Calculated properties

At the r²SCAN level, a defect pair of a nitrogen atom occupying an oxygen lattice site and a sodium atom occupying a magnesium lattice site in MgO (Fm-3m) (charge +4, Cs symmetry, local vibrational mode: the 3rd highest of 3) shows a share of the mode's kinetic energy (on the defect's N) of 0.54, a share of the mode's kinetic energy (on an O 1.43 Å from the defect's N, the higher in share of 2 such) of 0.08, a share of the mode's kinetic energy (on an O 1.43 Å from the defect's N, the lower in share of 2 such) of 0.08, a share of the mode's kinetic energy (on an O 1.47 Å from the defect's N) of 0.08, a share of the mode's kinetic energy (on a Mg 2.16 Å from the defect's N, the higher in share of 2 such) of 0.02 and a share of the mode's kinetic energy (on a Mg 2.16 Å from the defect's N, the lower in share of 2 such) of 0.02.
According to PBEsol ΔSCF on r2SCAN+rVV10 geometries, an O atom (in C2H5O; bonded to C, and to Hf of the surface; accepting an H bond from O) of reacted EtOH (split into C2H5O (on Hf) and H (on O)) on bare a-HfO2 (adsorption density 0.84 nm⁻²) (remark: its lab check passed, but had no case like this; one small patch, and a learned potential made the glass; other products may be lower) has a core-level O 1s binding energy (from the vacuum level of the adsorbate-free surface, calibrated to one measured line) of 536.54 eV and a core-level O 1s binding-energy shift (relative to the substrate's own line) of 0.77 eV.
According to rev-vdW-DF2, the band of the O-H stretch of OH bonded to Hf and Si (one mode per cell) at the reacting site before the step Hf-O-H* + GaMe3 → Hf-O-GaMe2* + CH4 (earlier: HfCl4 binds at O-H and loses Cl as HCl, then H2O replaces the grafted group's Cl with OH, releasing HCl (three times)) on alpha-cristobalite SiO2 (101) surface carrying 4.9 × 10¹⁴ single silanols/cm² (computational cell 1.6 nm² in area) (remark: such values missed their lab check in r2SCAN+rVV10) has a harmonic wavenumber of 3574 cm-1.
According to HSE06, a defect pair of a tungsten atom occupying a hafnium lattice site and a hydrogen interstitial in ordered Hf0.5Zr0.5O2 (Pc) (polar orthorhombic phase, Hf and Zr in alternate (001) planes, charge 0, spin 1/2, about C1 symmetry, nucleus: Hf with 7 O at 2.04 to 2.28 Å, 3.82 Å from the atom with the most spin) (remark: hardly checked against measurements for such a metal; the isotropic part lacks core polarization) has an isotropic ¹⁷⁷Hf hyperfine coupling a of 6.54 MHz and an axial ¹⁷⁷Hf hyperfine coupling b (A∥ = a + 2b) of 0.46 MHz.
According to r2SCAN on HSE06 geometries, C on Al's site next to Y on Al's site in α-Al2O3 (R-3c) (charge 0, spin 1/2, about C1 symmetry, nucleus: Y with 7 O at 1.98 to 2.98 Å, part of the defect, 3.19 Å from the atom with the most spin) (remark: the isotropic part lacks core polarization) has an isotropic ⁸⁹Y hyperfine coupling a of -8.74 MHz and an axial ⁸⁹Y hyperfine coupling b (A∥ = a + 2b) of -0.70 MHz.
At the r²SCAN level, a defect pair of substitutional platinum and substitutional sulfur in Si-I (charge -2, C1 symmetry, atom: the defect's S, with 2 Si as neighbours) shows a single-atom (Einstein) wavenumber (stiffest axis, with all other atoms held) of 465 cm-1, a single-atom (Einstein) wavenumber (middle axis, with all other atoms held) of 292 cm-1 and a single-atom (Einstein) wavenumber (softest axis, with all other atoms held) of 80 cm-1.
According to RPBE at r2SCAN's lattice, a defect pair of a boron atom occupying a gallium lattice site and a manganese atom occupying a gallium lattice site in wurtzite GaN (P63mc) (charge +1, C1 symmetry, local vibrational mode: the 2nd highest of 10) (remark: may lie within the host's longitudinal optical band) has a harmonic wavenumber of 753 cm-1.
According to RPBE ΔSCF on r2SCAN+rVV10 geometries, a surface Ru atom (bonded to 9 Ru, and to C and Hf of the adsorbate; 0.1 Å above the adsorbate-free surface's top heavy atom; one of 2 alike) beside intact adsorbed Hf(MeCp)2Me(OMe) on bare (0001)-oriented ruthenium surface (adsorption density 0.63 nm⁻²) (remark: its lab check passed, but had no case like this; partly dissociated, with a bond stretched by over 18%; at best metastable, as a reacted form is lower) has a core-level Ru 3d5/2 binding energy (from the Fermi level, calibrated to one measured line) of 279.76 eV and a core-level Ru 3d5/2 binding-energy shift (relative to the substrate's own line) of -0.24 eV.
At the LAK + Landauer transport level, P at the Σ13 (320)[001] symmetric tilt grain boundary in fcc Cu (substituting for Cu, 1.45 solute atoms per nm²) (remark: the same calculation in r2SCAN missed its lab check on pure metals' clean boundaries; may not be converged) shows a specific resistance added to the clean boundary's of 0.171 fΩ m², a specific resistance of 0.291 fΩ m², a mean electron reflection probability of 25.3 % and a Landauer conductance per area of 0.8681 ×10¹⁵ S/m².
According to harmonic transition-state theory on rev-vdW-DF2, the surface step Rh(acac)3* → Rh(CH3C(O)CHC(CH2)O)(acac)2* + H* on a slab of Rh(111) carrying 3.2 preadsorbed C2H5 per nm² (1.57 nm² cell, acac: acetylacetonate) (remark: this method missed its lab check on clean surfaces' barriers; may be too fast, as any rise to the separated fragments isn't counted) has a log10 of the forward rate constant in s⁻¹ (200 °C) of 9.1, a log10 of the forward rate constant in s⁻¹ (300 °C) of 9.8 and a log10 of the forward rate constant in s⁻¹ (400 °C) of 10.3.
According to RPBE//rev-vdW-DF2, the elementary step CHOH* → HCO* + H* on the Si-terminated ZrSi2(021) surface, axes c < a < b has an activation barrier from the adsorbed reactant of 0.57 eV.
According to rev-vdW-DF2//r2SCAN+rVV10, the etch step (*Ge)(*GeH)2GeF + F2(g) → (*Ge)(*GeH)GeF2 + *GeHF (F2 breaking the Ge-Ge chain bond) on H-terminated Ge(110) (one H per surface Ge atom) (simulation box with 1.36 nm² in-plane area) (remark: not checked against measurements; the molecule's second half may instead land elsewhere or escape) has a reaction energy (from the separated reactants to the product) of -5.38 eV.
At the PBEsol on r2SCAN+rVV10 geometries level, an unsupported 6-cation-layer Hf0.5Zr0.5O2 (001) slab cleaved from the monoclinic P21/c phase (Hf and Zr alternating by plane, 2×1 in-plane cell, bare surfaces, substitutional Lu on Hf (2) and O vacancies (1) per 53 Å² cell, dopants in the middle of the film) (remark: not checked against measurements; its sign can depend on which middle layer the dopants took) shows a change on doping in the vacuum-level step (face with the higher vacuum level before doping minus face with the lower vacuum level before doping) of 0.14 eV.
At the HSE06 level, a defect pair of antisite carbon on the silicon sublattice and a vanadium atom occupying a silicon lattice site in 4H-SiC (4H polytype, charge -1, spin 1, on the quasi-cubic site of Si and the quasi-cubic site of Si, about C1 symmetry, nucleus: Si with 4 C at 1.85 to 1.90 Å, 3.03 Å from the atom with the most spin) (remark: the isotropic part lacks core polarization) shows a principal ²⁹Si hyperfine value (smallest in size) of -15.6 MHz, a principal ²⁹Si hyperfine value (middle in size) of -16.1 MHz and a principal ²⁹Si hyperfine value (largest in size) of -18.3 MHz.
According to r2SCAN-D4/SMD//B3LYP-D4, the oxidation of the Si–Ge bond in the SiGe cluster model SiH2(GeH3)-GeH3 by H2O2 in aqueous solution (extra explicit H2O: 6, etchant: 1 mol/L, reaction type: multistep oxidation) (remark: this method missed its lab check; a structure keeps a stray imaginary mode) has a Gibbs energy of the product complex relative to the separated reactants (25 °C) of -381.9 kJ/mol.
At the r2SCAN+rVV10 level, single Nb atom on free-standing ML 1H-WSe2 with a pair of nearest-neighbour vacant Se columns (as adsorbed) shows a Bader charge of Nb of 0.78 e, a Hirshfeld moment of Nb of 0.02 μB, a net spin moment of 1 μB, a shortest Nb-W distance of 2.58 Å and a shortest Nb-Se distance of 2.71 Å.
According to LAK on r2SCAN+rVV10 geometries, As-doped γ-InSe (space group R3m), 6.25% As on the Se sublattice, 1.1×10²¹ cm⁻³ (layered bulk, q = 0 dopants in a periodic supercell, site adjacent to 3 In on the −z side of its layer, cell fixed at the host r2SCAN+rVV10 lattice, dopant site 3m, spin-orbit coupling not included) (remark: the same calculation in HSE06 missed its lab check; another form is close in energy, and other methods may prefer it) has a rise of the absorption edge of 0.581 eV.
At the RPBE//rev-vdW-DF2 level, the step ZrI4* + AlH3* → AlH3I* + ZrI3* on ZrAl3(110) (D0_23 structure, Al-terminated) shows an activation barrier from the separately adsorbed reactants of 0.81 eV.
At the r2SCAN+rVV10 level, a C atom (in C8H20N2Ti; bonded to 3 H and C; one of 4 alike) of the adsorbed product of the step O-H* + O-Ti(NEt2)3* → (O)2Ti(NEt2)2* + HNEt2 (earlier: Ti(NEt2)4 binds at O-H and loses NEt2 as HNEt2) on hydroxylated anatase TiO2(001), with 4.7 terminal OH per nm² (coverage 0.78 per nm²) (remark: the real surface's full reconstruction is left out; the product may have lower forms) shows a bond length C-H of 1.09 Å, a bond length C-C of 1.52 Å and a height above the adsorbate-free surface's top heavy atom of 3.5 Å.
According to LAK on r2SCAN geometries, an O atom (bonded to 2 In and 2 Zn at 1.94 to 2.16 Å) in amorphous indium-zinc oxide (1:1 In:Zn) (quenched sample no. 5, free of defects) (remark: such values missed their lab check; a learned potential made the glass) has a quadrupole coupling C_Q of ¹⁷O of -2.42 MHz.
According to r2SCAN ΔSCF on r2SCAN+rVV10 geometries, a Cl atom (in Cl3MoO; bonded to Mo; one of 2 alike) of reacted MoOCl4 (split into Cl3MoO (on Ir and O) and Cl (on Ir)) on 0.25 ML O(fcc)/Ir(111)-(2×2) (adsorption density 0.98 nm⁻²) (remark: not checked against measurements; other products may be lower) has a core-level Cl 2p3/2 binding-energy shift (relative to Cl bonded to Mo in gaseous MoOCl4, after adding the adsorbate-free surface's work function) of -2.28 eV, an initial-state part of the Cl 2p3/2 shift (relative to Cl bonded to Mo in gaseous MoOCl4, after adding the adsorbate-free surface's work function) of -0.09 eV and a final-state (screening) part of the Cl 2p3/2 shift (relative to Cl bonded to Mo in gaseous MoOCl4, after adding the adsorbate-free surface's work function) of -2.19 eV.
At the PBEsol on r2SCAN geometries level, Nb on Hf's site (2.2 Å into the monoclinic HfO2(001) from the electrode's outer plane; nearest its centre are Nb at 0.0 Å, O at 1.9 Å and O at 2.0 Å) in a stack of m-HfO2(001) between two Ti3AlC(001) contacts (remark: atoms' shifts narrowly missed their lab check; one small model of the interface; the stack's own moments are left out) shows an initial-state O 1s binding-energy shift caused by the defect (one atom 3.2 Å from the defect's centre) of -0.46 eV, an initial-state O 1s binding-energy shift caused by the defect (one atom 3.4 Å from the defect's centre) of -0.81 eV, an initial-state Hf 4f binding-energy shift caused by the defect (mean over 2 atoms 3.5 Å from the defect's centre) of -0.16 eV, an initial-state O 1s binding-energy shift caused by the defect (one atom 3.7 Å from the defect's centre, the lower in value of 2 sorts there) of -0.08 eV, an initial-state O 1s binding-energy shift caused by the defect (one atom 3.7 Å from the defect's centre, the higher in value of 2 sorts there) of -0.01 eV and an initial-state Hf 4f binding-energy shift caused by the defect (one atom 3.7 Å from the defect's centre, the lower in value of 2 sorts there) of -0.23 eV.
According to r2SCAN+rVV10, polar orthorhombic ZrO2 (space group Pca2_1) with 3.12% of the cations replaced by La and 1.56% of the anions replaced by H (zero external stress, single Zr31LaO63H SQS cell, concerted ferroelectric switching via tetragonal geometry) (remark: this method missed its lab check; real films switch at far lower fields) has an intrinsic coercive field from the path's steepest slope (forward) of 10.1 MV/cm and an intrinsic coercive field from the path's steepest slope (backward) of 9.2 MV/cm.
At the HSE06 on r2SCAN geometries level, an O atom (bonded to 1 In and 2 Zn; 4.00 Å from the defect) at interstitial H (charge +1; as a hydroxyl; nearest metals Ga at 2.5 Å, In at 2.6 Å, In at 2.6 Å, In at 2.9 Å and In at 3.1 Å) in amorphous indium gallium zinc oxide with an atomic ratio of In:Ga:Zn = 5:1:3 (remark: such values missed their lab check; a learned potential made the glass) shows a quadrupole coupling C_Q of ¹⁷O of 4.60 MHz.